Computed values

## Be3In (space group P-6m2), lattice fixed to that of Be3Al
DFT-r2SCAN results
remark: doubtful: it relaxed to a cell whose proportions differ from the given one's by over 8%
density of electronic states g(E) within roughly 0.2 eV on either side of the Fermi level: 0.387 states/eV per atom
avg. Fermi velocity vF: 7.297 10⁵ m/s

## Cu7Zn (space group P2/m), uniaxially strained by -2% along [100]
DFT-r2SCAN results
density of electronic states g(E) within roughly 0.2 eV on either side of the Fermi level: 0.308 states/eV per atom

## LaCu2Si2 (space group I4/mmm)
WC results
density of electronic states g(E) within roughly 0.2 eV on either side of the Fermi level: 0.282 states/eV per atom

## ordered In0.25Ga0.75P0.5Sb0.5 (space group R3m), lattice fixed to that of InGa3As2Sb2
DFT-PBE results
density of electronic states g(E) within roughly 0.2 eV on either side of the Fermi level: 0.051 states/eV per atom

## ScBP2 (space group P-3m1)
AM05 results
density of electronic states g(E) within roughly 0.2 eV on either side of the Fermi level: 0.273 states/eV per atom

## ordered Hg1.5Zn1.5Ga (space group Amm2)
rev-vdW-DF2 results
remark: doubtful
density of electronic states g(E) within roughly 0.2 eV on either side of the Fermi level: 0.367 states/eV per atom

## AuBiH4 (space group Cmmm), P = 2 GPa
rev-vdW-DF2 results
density of electronic states g(E) within roughly 0.2 eV on either side of the Fermi level: 0.241 states/eV per atom

## Mo3Al (space group Immm), sheared by +4.5% between the [010] and [001] axes
rSCAN results
density of electronic states g(E) within roughly 0.2 eV on either side of the Fermi level: 0.723 states/eV per atom
avg. Fermi velocity vF: 3.881 10⁵ m/s

## MoIrGe (space group P4/nmm)
DFT-PBEsol results
density of electronic states g(E) within roughly 0.2 eV on either side of the Fermi level: 0.843 states/eV per atom

## TiN
PW91 results
density of electronic states g(E) within roughly 0.2 eV on either side of the Fermi level: 0.410 states/eV per atom
avg. Fermi velocity vF: 7.209 10⁵ m/s

## CoPd (space group P-6m2)
PBE+D2 results
density of electronic states g(E) within roughly 0.2 eV on either side of the Fermi level: 1.014 states/eV per atom
avg. Fermi velocity vF: 3.337 10⁵ m/s
spin polarization P close to the Fermi level: -74.18 %
maximum site-projected spin moment: 1.931 μB
experiment: CoPd (phase not stated): ordered moment = 2 μB (for Co, neutron diffraction)

## LiHgH2 (space group P4/mmm), P = 10 GPa
DFT-r2SCAN results
density of electronic states g(E) within roughly 0.2 eV on either side of the Fermi level: 0.122 states/eV per atom

## TiHfCN (space group P4/mmm), uniaxially strained by -1.6% along [001]
DFT-PBE results
density of electronic states g(E) within roughly 0.2 eV on either side of the Fermi level: 0.304 states/eV per atom
avg. Fermi velocity vF: 6.468 10⁵ m/s
ΔE vs. the undeformed cell: 5.246 meV per atom
σ (uniaxial, tension positive): -9.630 GPa

## BeAg2SiC2 (space group P-6m2)
r²SCAN+rVV10 results
density of electronic states g(E) within roughly 0.2 eV on either side of the Fermi level: 0.250 states/eV per atom

## RuIr5 (space group C2/m), -3.6% axial strain along [001] at fixed cross-section
optB88-vdW results
density of electronic states g(E) within roughly 0.2 eV on either side of the Fermi level: 0.816 states/eV per atom

## CdCo3O4 (space group Pm-3m)
DFT-PBE results
remark: not the ground state
density of electronic states g(E) within roughly 0.2 eV on either side of the Fermi level: 1.511 states/eV per atom
spin polarization P close to the Fermi level: -86.01 %
maximum site-projected spin moment: 2.527 μB

## Nb2Se5 (space group I4/mmm)
PW91 results
density of electronic states g(E) within roughly 0.2 eV on either side of the Fermi level: 0.549 states/eV per atom

## V2GaN (space group P63/mmc), +1% uniaxial strain along [0001]
AM05 results
density of electronic states g(E) within roughly 0.2 eV on either side of the Fermi level: 0.787 states/eV per atom

## Cs2AuF4 (space group I4/mmm)
MS2 results
density of electronic states g(E) within roughly 0.2 eV on either side of the Fermi level: 0.389 states/eV per atom

## HfTa3Al2C2 (space group P3m1)
DFT-PBEsol results
density of electronic states g(E) within roughly 0.2 eV on either side of the Fermi level: 0.326 states/eV per atom

## MoFeCuZn (space group P4mm)
WC results
density of electronic states g(E) within roughly 0.2 eV on either side of the Fermi level: 0.612 states/eV per atom
avg. Fermi velocity vF: 3.458 10⁵ m/s
spin polarization P close to the Fermi level: -35.09 %
maximum site-projected spin moment: 2.438 μB

## PbSn (space group R-3m)
DFT (LDA) results
density of electronic states g(E) within roughly 0.2 eV on either side of the Fermi level: 0.491 states/eV per atom
avg. Fermi velocity vF: 14.17 10⁵ m/s

## Ta2CoAl (space group Pmmm)
DFT-PBE results
density of electronic states g(E) within roughly 0.2 eV on either side of the Fermi level: 0.862 states/eV per atom

## AgCu2Al3 (space group P4/mmm)
DFT-PBEsol results
density of electronic states g(E) within roughly 0.2 eV on either side of the Fermi level: 0.322 states/eV per atom